DFT results

trigonal ordered In0.25Ga0.75Te0.5Se0.5 in #156, at p = 4 GPa
functional: HSE06
calculated smallest direct gap: 0.818 eV

antimony triiodide (SbI3), two-dimensional structure, strained -1.6% along both in-plane axes
functional: PBEsol
ionization energy: 6.02 eV

orthorhombic Al3BSb2As2 in #25
functional: LDA
lowest optical phonon at the zone centre (negative if imaginary): 44.00 cm⁻¹

h-BN in P63/mmc, -1.5% biaxial strain in the (0001) plane
functional: LDA
remark: doubtful
hole mass (harmonic mean over directions): 0.875 m_e